First-principles data

MgZnBr$_{4}$, freestanding sheet by HSE03 → electron affinity 3.1 eV
In$_{2}$TeSe in Cm, freestanding sheet, N = 2 layers by PBE+D3(BJ) (remark: doubtful) → electron affinity 4.3 eV
Al$_{4}$TeSeSO, freestanding sheet by HSE06 (remark: doubtful) → electron affinity 4.0 eV
zinc-blende GaSb in F-43m, (110) facet, 17.1-Å-thick slab by LDA → electron affinity 4.3 eV; vs observed: electron affinity = 4.06 eV (single crystal, (110) face, photoelectric threshold minus gap)